## InAg (P-6m2, #187), +1.5% biaxial strain parallel to (0001)
PBEsol results
volume: 20.2 Å³ per atom

## Cd<sub>2</sub>RhW (Fm-3m, #225), lattice fixed to that of MnRhCd<sub>2</sub>
MACE-MPA-0 (machine-learned potential) results
elastic constant C11: 144.9 GPa
elastic constant C12: 150.4 GPa
elastic constant C44: 115.0 GPa

## Cu<sub>5</sub>Mg<sub>3</sub> (C222, #21), uniaxial strain ∥ [001]: -1%
PET-MAD-S 1.6 (machine-learned potential) results
volume: 13.9 Å³ per atom

## InHg (R-3m, #166), -0.75% biaxial strain parallel to (0001)
PBE results
strain normal to the (0001) plane: 0.788 %

## Cs4P2S5 (Cm), on the lattice of Cs4V2S5
HSE06 results
calculated band gap: 2.82 eV

## ordered Hf<sub>0.5</sub>Zr<sub>0.5</sub>Cl<sub>4</sub> (P2, #3), +2% biaxial strain parallel to (100)
PBE+D3(BJ) results
longest distance from Cl to its first shell of neighbours: 2.681 Å
strain normal to the (100) plane: -0.957 %

## ordered Sn<sub>0.125</sub>Si<sub>0.875</sub> (Cm, #8), uniaxial [100] strain of +4.5%, laterally clamped
PET-OMAD-S (machine-learned potential) results
energy relative to the unstrained cell: 19.04 meV/atom
uniaxial stress, positive in tension: 6.070 GPa

## rhenium ditelluride, freestanding sheet
PW91 results
work function: 3.94 eV

## CoRuB<sub>2</sub> (P2<sub>1</sub>/m, #11)
PBEsol results
mean distance from the Ru site to its 7 nearest neighbours: 2.224 Å

## Sn<sub>4</sub>Pb<sub>2</sub>S<sub>3</sub>Se<sub>3</sub> (P2/m, #10), +1.6% biaxial strain parallel to (001)
WC results
calculated band gap: 0.00 eV

## Al<sub>4</sub>P<sub>2</sub>AsSb (R3m, #160), lattice fixed to that of Ga<sub>4</sub>P<sub>2</sub>AsSb
PET-OMat-S (machine-learned potential) results
lowest optical phonon at the zone centre (negative if imaginary): 49.30 cm⁻¹

## Cu<sub>2</sub>NiCo<sub>2</sub>Ru<sub>3</sub> (C222, #21)
SCAN results
remark: doubtful: it includes the strain energy of another functional's geometry
formation energy: 0.21 eV per atom